First-principles data

Q: What does LDA give for wurtzite AlN with O on 6.25% of the anion sites and compensating vacancies on 2.08% of the cation sites (stress-free, Al47N45O3 cell, single domain) (remark: not checked against measurements)?
A: The elastic tensor component C11 is 378 GPa, the elastic tensor component C12 is 138 GPa, the elastic tensor component C13 is 110 GPa, the elastic tensor component C33 is 351 GPa and the elastic tensor component C44 is 111 GPa.

Q: What does r²SCAN+rVV10 give for Pca2_1 HfO₂:(La,Ce) with 12.5% La and 6.25% Ce on the cation sublattice and 3.12% charge-compensating V_O on the O sublattice (stress-free, one quasi-random Hf26La4Ce2O62 cell, single domain, axis 1 the long one and 3 along the polarization as counted from fluorite) (remark: not checked against measurements; the polar phase is strongly distorted)?
A: The elastic tensor component C11 is 339 GPa, the elastic tensor component C22 is 379 GPa, the elastic tensor component C33 is 374 GPa, the elastic tensor component C23 is 139 GPa, the elastic tensor component C13 is 115 GPa and the elastic tensor component C12 is 133 GPa.

Q: What does LDA give for Si-doped polar orthorhombic HfO₂ (Pca2₁) with Si on 6.25% of cation sites ((001) film at -2% biaxial strain, one quasi-random Hf30Si2O64 cell, single domain, axis 1 the long one and 3 along the polarization as counted from fluorite) (remark: not checked against measurements)?
A: The elastic tensor component C11 is 436 GPa, the elastic tensor component C22 is 397 GPa, the elastic tensor component C33 is 421 GPa, the elastic tensor component C23 is 158 GPa, the elastic tensor component C13 is 147 GPa and the elastic tensor component C12 is 188 GPa.

Q: What does HSE06 give for polar Pca2₁ ZrO₂ with cation-site fractions of 12.5% Y and 12.5% Ta (stress-free, one quasi-random Zr24Y4Ta4O64 cell, single domain, axis 1 the long one and 3 along the polarization as counted from fluorite) (remark: not checked against measurements)?
A: The elastic tensor component C11 is 290 GPa, the elastic tensor component C22 is 380 GPa, the elastic tensor component C33 is 371 GPa, the elastic tensor component C23 is 121 GPa, the elastic tensor component C13 is 79 GPa and the elastic tensor component C12 is 110 GPa.

Q: What does HSE06 give for nickel-doped Hf₀.₅Zr₀.₅O₂ in the polar Pca2_1 phase, Ni on 6.25% of cation sites with compensating V_O on 3.12% of O sites (stress-free, one quasi-random Hf15Zr15Ni2O62 cell, single domain, axis 1 the long one and 3 along the polarization as counted from fluorite) (remark: not checked against measurements)?
A: The elastic tensor component C11 is 335 GPa, the elastic tensor component C22 is 384 GPa, the elastic tensor component C33 is 396 GPa, the elastic tensor component C23 is 131 GPa, the elastic tensor component C13 is 102 GPa and the elastic tensor component C12 is 131 GPa.

Task: estimate the PBEsol result for wurtzite AlN co-doped with Mg (16.7% of cation sites) and Si (16.7% of cation sites) ((0001) film at +1% biaxial strain, one quasi-random Al32Mg8Si8N48 cell, single domain) (remark: not checked against measurements).
Answer: elastic tensor component C11 331 GPa, elastic tensor component C12 115 GPa, elastic tensor component C13 103 GPa, elastic tensor component C33 294 GPa and elastic tensor component C44 107 GPa

Q: What does r2SCAN give for wurtzite GaN with substitutional Mg on 18.8% of cations, charge-compensated by N vacancies on 6.25% of the N sublattice (stress-free, one quasi-random Ga39Mg9N45 cell, single domain) (remark: not checked against measurements)?
A: The elastic tensor component C11 is 264 GPa, the elastic tensor component C12 is 108 GPa, the elastic tensor component C13 is 83 GPa, the elastic tensor component C33 is 294 GPa and the elastic tensor component C44 is 73 GPa.

Q: What does r2SCAN give for Pca2_1 HfO₂:(Al,Ti) with 12.5% Al and 6.25% Ti on the cation sublattice and 3.12% charge-compensating V_O on the O sublattice (stress-free, one quasi-random Hf26Al4Ti2O62 cell, single domain, axis 1 the long one and 3 along the polarization as counted from fluorite) (remark: not checked against measurements; the polar phase is strongly distorted)?
A: The elastic tensor component C11 is 232 GPa, the elastic tensor component C22 is 371 GPa, the elastic tensor component C33 is 348 GPa, the elastic tensor component C23 is 124 GPa, the elastic tensor component C13 is 51 GPa and the elastic tensor component C12 is 111 GPa.

Q: What does r2SCAN give for wurtzite AlN co-doped with Sr (12.5% of cation sites) and Si (12.5% of cation sites) (stress-free, one quasi-random Al36Sr6Si6N48 cell, single domain) (remark: not checked against measurements)?
A: The elastic tensor component C11 is 305 GPa, the elastic tensor component C12 is 127 GPa, the elastic tensor component C13 is 99 GPa, the elastic tensor component C33 is 321 GPa and the elastic tensor component C44 is 91 GPa.

Task: estimate the PBEsol result for Mg/Zr co-substituted wurtzite-type AlN with cation fractions x_Mg = 25% and x_Zr = 25% and the dopants segregated into completely filled [0001] columns (stress-free, Al24Mg12Zr12N48 cell, single domain) (remark: not checked against measurements).
Answer: elastic tensor component C11 268 GPa, elastic tensor component C12 142 GPa, elastic tensor component C13 117 GPa, elastic tensor component C33 182 GPa and elastic tensor component C44 95 GPa

Q: What does r²SCAN+rVV10 give for polar orthorhombic (Pca21) ZrO2 with Lu on 12.5% of the cation sites and Ta on 12.5% of the cation sites (stress-free, one quasi-random Zr24Lu4Ta4O64 cell, single domain, axis 1 the long one and 3 along the polarization as counted from fluorite) (remark: not checked against measurements)?
A: The elastic tensor component C11 is 354 GPa, the elastic tensor component C22 is 378 GPa, the elastic tensor component C33 is 362 GPa, the elastic tensor component C23 is 123 GPa, the elastic tensor component C13 is 103 GPa and the elastic tensor component C12 is 138 GPa.

Task: estimate the PBEsol result for wurtzite GaN:Ti with 12.5% cation-site substitution and 4.17% of cation sites vacant for charge compensation (stress-free, one quasi-random Ga40Ti6N48 cell, single domain) (remark: not checked against measurements).
Answer: elastic tensor component C11 298 GPa, elastic tensor component C12 123 GPa, elastic tensor component C13 96 GPa, elastic tensor component C33 301 GPa and elastic tensor component C44 77 GPa

Q: What does r²SCAN+rVV10 give for Sc-doped wurtzite GaN with Sc on 4.17% of cation sites (stress-free, one quasi-random Ga46Sc2N48 cell, single domain) (remark: not checked against measurements)?
A: The elastic tensor component C11 is 352 GPa, the elastic tensor component C12 is 137 GPa, the elastic tensor component C13 is 104 GPa, the elastic tensor component C33 is 379 GPa and the elastic tensor component C44 is 93 GPa.

Task: estimate the HSE06 result for wurtzite Al0.67Sc0.33N with Ti on 6.25% of the cation sites and compensating vacancies on 2.08% of the cation sites (stress-free, one quasi-random Al28Sc16Ti3N48 cell, single domain) (remark: not checked against measurements).
Answer: elastic tensor component C11 302 GPa, elastic tensor component C12 158 GPa, elastic tensor component C13 133 GPa, elastic tensor component C33 164 GPa and elastic tensor component C44 115 GPa

Q: What does r²SCAN+rVV10 give for wurtzite GaN with Sc on 25% of the cation sites ((0001) film at -3% biaxial strain, one quasi-random Ga36Sc12N48 cell, single domain) (remark: not checked against measurements)?
A: The elastic tensor component C11 is 333 GPa, the elastic tensor component C12 is 170 GPa, the elastic tensor component C13 is 133 GPa, the elastic tensor component C33 is 342 GPa and the elastic tensor component C44 is 66 GPa.

Q: What does PBEsol give for wurtzite AlN with Y on 16.7% of the cation sites ((0001) film at -3% biaxial strain, one quasi-random Al40Y8N48 cell, single domain) (remark: not checked against measurements)?
A: The elastic tensor component C11 is 326 GPa, the elastic tensor component C12 is 162 GPa, the elastic tensor component C13 is 125 GPa, the elastic tensor component C33 is 328 GPa and the elastic tensor component C44 is 70 GPa.